First-principles data

The band of the Si-O stretch of OH bonded to Hf and Si (one mode per cell) at the reacting site before the step O-H* + O-HfI3* → (O)2HfI2* + HI (earlier: HfI4 binds at O-H and loses I as HI) on amorphous SiO2 surface carrying 4.1 × 10¹⁴ OH/cm² (in-plane cell area of 1.5 nm²) was studied in rev-vdW-DF2 (remark: one small patch, and a learned potential made the glass), where its mean length of the stretching bonds equals 1.669 Å.